DFT results

Calculations on NbRh3Cd2 in P4/mmm with WC (remark: doubtful: it includes the strain energy of another functional's geometry) yield a formation energy from the elements of -0.28 eV atom⁻¹.
Calculations on Mg2Zn2SSe3 in P3m1 with r2SCAN yield a formation energy from the elements of -1.16 eV atom⁻¹.
Calculations on TaNb2Si2 in P4/mbm with r2SCAN yield a formation energy from the elements of -0.69 eV atom⁻¹.
With PET-OMAD-S (machine-learned potential), we obtain for Ti2VMoN4 in P-6m2 a formation energy from the elements of -1.37 eV atom⁻¹.
With rMS-RPBEl, we obtain for orthorhombic Al3As2N in Cmc2_1, no. 36 (remark: doubtful: it includes the strain energy of another functional's geometry) a formation energy from the elements of -0.65 eV atom⁻¹.
With MACE-MPA-0 (machine-learned potential), we obtain for hexagonal Nb4B2SnSe in P-6m2, no. 187 a formation energy from the elements of -0.57 eV atom⁻¹.
With r2SCAN, we obtain for orthorhombic Hf2CoP in Amm2, no. 38 a formation energy from the elements of -0.90 eV atom⁻¹.
With HSE06, we obtain for orthorhombic Cs2ZnCl2F3 in Cmmm, no. 65 a formation energy from the elements of -2.00 eV atom⁻¹.